Calculated properties

Task: estimate the r2SCAN meta-GGA result for Sc3MgRu4 (space group R-3m, #166).
Answer: reflectance at 450 nm 41 %, reflectance at 550 nm 30 %, reflectance at 633 nm 62 % and reflectance at 650 nm 67 %

Task: estimate the r2SCAN meta-GGA result for Mg2Zn11 (space group Pm-3, #200).
Answer: σ_abs/V for a small spherical nanoparticle in water at λ = 400–700 nm 5.4 μm²/μm³ and σ_abs/V for a small spherical nanoparticle in water at λ = 700–1350 nm 2.5 μm²/μm³